First-principles data

Formula  Space group  System  Functional  Seebeck coefficient S at T = 300 K and doping concentration 1e+18 cm⁻³ [μV K⁻¹]  Seebeck coefficient S at T = 300 K and doping concentration 1e+19 cm⁻³ [μV K⁻¹]  Seebeck coefficient S at T = 300 K and doping concentration 1e+20 cm⁻³ [μV K⁻¹]  Seebeck coefficient S at T = 300 K and doping concentration 1e+21 cm⁻³ [μV K⁻¹]
cubic barium strontium gold antimonide (BaSrAuSb)  F-43m  p-type carriers  HSE06 with spin–orbit coupling  517  320  141  53
α-Ta2C  -  free carriers (electrons)  HSE06 with spin–orbit coupling  -33  -33  -32  -27